Ta5N6 (P63/mcm), interstitial Ge by optB86b-vdW on r2SCAN geometries (remark: not checked against measurements) -> Ge defect formation energy (reference: elemental bulk Ge) 4.32 eV
clean C54-TiSi2(001) slab, surface Ti atom (bonded to 8 Si, and to N of the adsorbate; 0.1 Å above the adsorbate-free surface's top heavy atom) beside reacted ZrCp(NMe2)3 (split into C9H17N2Zr (on Si and Ti) and C2H6N (on Ti)), coverage 0.64 × 10¹⁴ cm⁻² by PBEsol ΔSCF on r2SCAN+rVV10 geometries (remark: its lab check passed, but had no case like this; the thin slab distorts; the surface is metastable, as it has a lower form; its calibration, in a metal, may not carry over; other products may be lower) -> Ti 2p3/2 BE (vs. E_F, one-point calibration to experiment) 454.06 eV
LaCl3 bulk phase (P63/m), etch reaction LaCl3(s) + 3 Hdmae(g) → La(dmae)3(g) + 3 HCl(g) (dmae = 2-dimethylaminoethoxide) by ωB97M-V//r2SCAN+rVV10 (remark: only r2SCAN+rVV10 has a lab check's verdict) -> overall reaction energy per atom removed 4.13 eV
CuAu-I ordered InGaAs2 (P-4m2), Si on Ga's site next to a vacancy of As, In and Ga in alternate (001) planes (the real alloy is mostly random), charge 0, Cs symmetry by PBEsol at r2SCAN's lattice -> mean bond length d_Si–As from the defect Si to its 3 nearest As atoms (64-atom host supercell, 1×1×1 k-mesh) 2.476 Å